Computed values

zinc-blende gallium monophosphide (space group F-43m), O-Zn pair (O_P–Zn_Ga), net spin moment: 1 μB for charge -1, 0 μB for charge -2 by HISS (remark: one charge is never the lowest (negative U); the pair isn't bound at some charges) -> mass-weighted displacement ΔQ between the charge states (-1/-2) 9.50 amu^½ Å, largest displacement of an atom between the charge states (-1/-2) 0.96 Å
bare RuAl(110) surface, Si atom (in BrSi; bonded to Br, and to 2 Ru of the surface) of reacted SiBr4 (split into BrSi (on Ru), 2 × Br (on Al and Ru) and Br (on Ru)), surface concentration Γ = 1.00 nm⁻² by r²SCAN on r²SCAN+rVV10 geometries (remark: other products may be lower) -> Bader charge of Si (ground state) 1.08 e, Bader charge of Si (with the core hole, counting its charge) 0.01 e, adsorbate's gain of Bader electrons with the core hole (which overstates the charge transfer) 1.74
C (space group Fd-3m), in shear on (111) along [11-2], other stresses relaxed by RPBE -> true shear stress (at 1.4% shear strain) 6.69 GPa, true shear stress (at 3.5% shear strain) 16.4 GPa, true shear stress (at 7% shear strain) 31.6 GPa, true shear stress (at 10.5% shear strain) 45.4 GPa, true shear stress (at 14% shear strain) 57.6 GPa, true shear stress (at 17.5% shear strain) 68.2 GPa
SiO2 glass, reaction Si-O + CH3OH → Si-OCH3 + H-O of one molecule with one Si-O bond, at one 1.62 Å bond picked for a low product, with the attacked Si bonded to 4 O, and the leaving O to 2 Si at an angle of 143° to the bond, at the transition state by r²SCAN+rVV10 (remark: a learned potential made the glass) -> Bader charge of the attacked Si 3.25 e, Bader charge of the leaving O -1.53 e, Bader charge of the molecule's O -1.32 e, Bader charge of the transferred H 0.64 e
wurtzite AlN alloyed with Mg and Si at 8.33% and 8.33% of the cation sites, respectively, fully relaxed, single Al40Mg4Si4N48 SQS by r²SCAN+rVV10 (remark: not checked against measurements) -> lattice constant a 3.109 Å, lattice constant c 4.983 Å
the reaction cyclo[CH(SiCl)CHCHCHCH]* → cyclo[CH(Si)CHCHCHCH]* + Cl* on Si-terminated ZrSi2(021) (axes c < a < b) by harmonic transition-state theory on RPBE//rev-vdW-DF2 -> log10 of the forward rate constant in s⁻¹ (200 °C) 11.6, log10 of the forward rate constant in s⁻¹ (300 °C) 12.1, log10 of the forward rate constant in s⁻¹ (400 °C) 12.5, log10 of the backward rate constant in s⁻¹ (300 °C, per site at unit coverages) 2.4
thermal atomic layer deposition of TaSi2 from TaF5, followed by SiCl4 and then H2, on the Si-terminated TaSi2(10-12) surface, doses: 10 Pa for 2 s then 100 Pa for 10 s then 100 Pa for 10 s, with 5 s purges by a mean-field microkinetic model on r²SCAN+rVV10//rev-vdW-DF2 (worse than guessing on published processes) (remark: this model missed its lab check; some by-products' volatility is assumed; no growth of TaSi2; that may be false, as this functional puts deposition too far uphill; not yet steady) -> net Si growth per cycle (300 °C) 0.00 atoms/nm², net Ta growth per cycle (300 °C) 0.00 atoms/nm²
free-standing (101) slab of tetragonal (P42/nmc) ZrO2 with 6 cation layers, indexed on a 3.6 × 3.6 × 5.2 Å cell, bare, doped with 1 Ge for Zr per 45 Å² cell, dopants in the outermost cation layer by r²SCAN+rVV10 (remark: not checked against measurements) -> solution energy (taking up rutile GeO2 and giving off monoclinic ZrO2) 0.313 eV per Ge, change on doping in the vacuum-level step (face near the dopants minus far face) 0.01 eV
Bi3Rh (space group Pnma), r²SCAN meta-GGA geometry, axes labelled c, a, b from longest to shortest by r²SCAN+SOC (remark: without dispersion, so weakly bound layers or chains may lie too far apart) -> ballistic conductance per area (across the (001) plane) 0.191 ×10¹⁵ S/m², ballistic conductance per area (across the (100) plane) 0.176 ×10¹⁵ S/m², ballistic conductance per area (across the (010) plane) 0.408 ×10¹⁵ S/m², ballistic conductance per area (across the (110) plane) 0.379 ×10¹⁵ S/m², ballistic conductance per area (across the (101) plane) 0.191 ×10¹⁵ S/m², ballistic conductance per area (across the (011) plane) 0.387 ×10¹⁵ S/m²
amorphous Si40O40N18C10H14 cell representing SiOCN with 11 at.% H, reaction Si-C + H2 → Si-H + H-C of one molecule with one Si-C bond, at one 1.98 Å bond picked for a low product, with the attacked Si bonded to 3 O and 1 C, and the leaving C to 2 H and 2 Si at angles of 101°, 102° and 140° to the bond, before the molecule comes by r²SCAN+rVV10 (remark: the glass is a bond-switching model) -> Bader charge of the attacked Si 3.09 e, Bader charge of the leaving C -1.33 e
nickel monoaluminide (space group Pm-3m), ledge along [011] on the (100) surface terminated by the Al layer, unreconstructed single-layer step, from vicinal (5 -1 1) with terrace width 10.1 Å, most stable edge termination in PBEsol at midpoint chemical potentials, its lowest-coordinated atom being 7-fold coordinated Al, deficient by 1 Al per period relative to the bulk and terraces by PBEsol (remark: the same calculation in r2SCAN+rVV10 missed its lab check) -> step formation energy per period (chemical potentials midway between the pure elements' limits) 382 meV, step formation energy per length (chemical potentials midway between the pure elements' limits) 94.3 meV/Å, step formation energy per period (Ni-rich, at pure Ni's chemical potential) -298 meV, step formation energy per period (Al-rich, at pure Al's chemical potential) 1061 meV
monoclinic P21/c ZrO2 with 3.12% cation-site Be doping and 1.56% of O sites vacant for charge compensation, Zr31BeO63 SQS supercell, one configuration, matched to the polar phase's (001) plane at -2% biaxial strain, own lowest-energy orientation by HSE06 on r²SCAN+rVV10 geometries (remark: not checked against measurements) -> calculated band gap (counting any defect levels) 5.19 eV